Within ωB97M-V//ωB97X-D3(BJ), electron attachment to an isolated Y(SH)$_3$ molecule with dissociation into neutral Y(SH)$_2$ and the SH⁻ anion (remark: not checked against measurements) is found to have a thermochemical threshold E$_{th}$(0 K) of 1.87 eV. the gas-phase dissociative ionization e⁻ + nOctSH → CH2CH2CH2CH2CH2CH2SH⁺ (rearranged) + C2H5 + 2 e⁻ (parent molecule: 1-octanethiol) was studied in PBE0-D3(BJ)//ωB97X-D3(BJ) (remark: not checked against measurements), where its thermochemical threshold E$_{th}$(0 K) equals 8.90 eV. the gas-phase dissociative ionization e⁻ + InH2Me → InHMe + H⁺ + 2 e⁻ was studied in B2GP-PLYP-D3(BJ)//ωB97X-D3(BJ) (remark: not checked against measurements), where its thermochemical threshold E$_{th}$(0 K) equals 16.51 eV. Within r2SCAN-D4//ωB97X-D3(BJ), the GeH(OH)$_2$ + H⁻ channel of DEA to gaseous GeH$_2$(OH)$_2$ (remark: not checked against measurements) is found to have a thermochemical threshold E$_{th}$(0 K) of 2.66 eV. Within ωB97M-V//ωB97X-D3(BJ), the gas-phase dissociative electron attachment e⁻ + B(SiH3)3 → B(SiH3)2 + SiH3⁻ (remark: not checked against measurements) is found to have a thermochemical threshold E$_{th}$(0 K) of 2.07 eV. Within B2GP-PLYP-D3(BJ)//ωB97X-D3(BJ), the ionizing collision of an electron with a free IrH₂Cl₂ molecule producing IrHCl₂ + H⁺ + 2e (remark: not checked against measurements) is found to have a thermochemical threshold E$_{th}$(0 K) of 16.29 eV. Within PBE0-D3(BJ)//ωB97X-D3(BJ), the ZnCl + F⁻ channel of DEA to gaseous ZnFCl (remark: not checked against measurements) is found to have a thermochemical threshold E$_{th}$(0 K) of 1.77 eV. the gas-phase dissociative electron attachment e⁻ + GeMe3(acac) → GeMe3 + acac⁻ (acac: acetylacetonato) was studied in B2GP-PLYP-D3(BJ)//ωB97X-D3(BJ) (remark: not checked against measurements), where its thermochemical threshold E$_{th}$(0 K) equals 0.68 eV.